Relaxed structures from a DFT study of the aqueous oxidation of the Si-Ge bond of Si(GeH3)(OH)2-GeH3 (a cluster model of SiGe) by HO2⁻; no further explicit waters, multistep oxidation

They can include metastable forms and fragments. Learned potentials proposed many of the starting structures.

The reactants' complex (2 Ge, 9 H, 4 O and 1 Si atoms, charge -1, singlet), relaxed in B3LYP-D4 in a continuum of water:
16
pbc="F F F"
O 0.438 0.89 -1.237
Si -0.025 0.283 0.262
O 1.2 -0.381 1.041
Ge -0.993 2.177 1.388
Ge -1.771 -1.333 -0.154
O 3.133 -1.131 -0.412
O 2.59 -0.918 -1.734
H 1.158 0.352 -1.631
H 2.345 -0.829 0.206
H -1.63 1.775 2.741
H 0.048 3.282 1.707
H -2.118 2.858 0.569
H -2.353 -1.944 1.147
H -1.266 -2.535 -0.997
H -2.986 -0.753 -0.926
H 2.229 -1.792 -1.969

The products' complex (2 Ge, 9 H, 4 O and 1 Si atoms, charge -1, singlet), relaxed in B3LYP-D4 in a continuum of water:
16
pbc="F F F"
O -0.855 0.982 -0.89
Si -0.902 -0.621 -0.477
O -2.055 -1.193 -1.552
Ge 1.22 -1.541 -1.125
Ge -0.273 2.418 0.054
O 0.566 -0.157 2.833
O -1.212 -0.921 1.045
H 1.022 0.594 2.427
H -2.313 -2.119 -1.432
H 1.304 -3.081 -0.952
H 2.392 -0.97 -0.284
H 1.605 -1.271 -2.604
H -0.247 3.563 -0.967
H 1.13 2.088 0.595
H -1.274 2.675 1.192
H -0.109 -0.443 2.139

An intermediate (2 Ge, 9 H, 4 O and 1 Si atoms, charge -1, singlet), relaxed in B3LYP-D4 in a continuum of water:
16
pbc="F F F"
O 1.572 0.96 0.638
Si 0.373 0.156 -0.243
O -0.216 0.989 -1.602
Ge -1.345 1.13 1.335
Ge -0.354 -2.108 0.298
O 1.514 -0.723 -1.309
O 2.35 0.165 -2.154
H 2.473 0.764 0.336
H -0.828 1.717 -1.422
H -2.809 0.599 1.187
H -1.042 0.879 2.848
H -1.541 2.684 1.275
H -1.761 -2.356 -0.314
H 0.505 -3.33 -0.129
H -0.559 -2.249 1.831
H 1.666 0.723 -2.575
